DFT results

At the r2SCAN level, a neutral As antisite on the Bi site in As1 Bi2 Ti6 (P31m, No. 157) (27 atoms per supercell, pure elements as reference) shows a ΔE<sub>f</sub> of -1.68 eV.